Al7As3PSb3 (space group P1, No. 1), with the lattice vectors of Ga7As3PSb3
functional: DFT-PBEsol
computed bandgap: 1.23 eV

HfZr3O8 (space group Amm2), +1.5% uniaxial strain along [100]
functional: DFT-PBE
remark: doubtful
hole effective mass mh* harmonically averaged over directions: 1.199 m₀

CoFe9Pt2 (space group P2/m, No. 10), sheared by +2.4% between the [001] and [010] axes
functional: EAM (force field)
strain-induced change in total energy: 2.169 meV/atom
shear stress τ: 2.511 GPa

α-quartz SiO2 (space group P3221), +2% uniaxial strain along [0001]
functional: GLLB-SC
remark: doubtful
hole effective mass mh* harmonically averaged over directions: 4.191 m₀

Th2N2BrCl (space group P21/m), -3% biaxial strain in the (001) plane
functional: DFT-r2SCAN
distance from Br to its farthest first-shell neighbor: 4.288 Å
strain component in the direction normal to (001): 2.047 %

S2Ti (space group P-3m1, No. 164), (0001) biaxial strain, ε = +2%
functional: PBE+D3(BJ)
cell length a: 3.424 Å
lattice constant c: 5.469 Å
density ρ: 3.349 g/cc
average nearest-neighbor distance: 2.424 Å
smallest first-neighbour distance of titanium: 2.424 Å
distance from Ti to its farthest first-shell neighbor: 2.424 Å
measured: unstrained S2Ti (C6, P-3m1): density = 3.27 g/cm³; unstrained S2Ti (CdI2 type, P-3m1): a = 3.412 Å

BaVSe3 (space group P63/mmc), spins ferromagnetic
functional: DFT-HSE06
total magnetic moment per atom: 0.20 μB per atom

δ-WN (space group P-6m2), +0.5% uniaxial strain along [1-100]
functional: PET-OMat-S (machine-learned potential)
strain-induced change in total energy: 0.447 meV/atom
tension-positive uniaxial stress: 2.599 GPa

Te2Zr, two-dimensional crystal
functional: optB88-vdW
vacuum work function: 5.00 eV

AuNaO8Re2 (space group I-4, No. 82), under an applied pressure of 1.5 GPa
functional: DFT-PBEsol
remark: doubtful
hole effective mass mh* harmonically averaged over directions: 4.071 m₀

AuBiSSe (space group R3m, No. 160)
functional: PBE+D4
D(E) averaged from about 0.2 eV below to about 0.2 eV above EF: 0.260 states/eV per atom
Fermi-surface average of vF: 4.233 10⁵ m/s

Br2ClRb (space group P4/mmm, No. 123)
functional: DFT-PBEsol
remark: doubtful
hole effective mass mh* harmonically averaged over directions: 2.200 m₀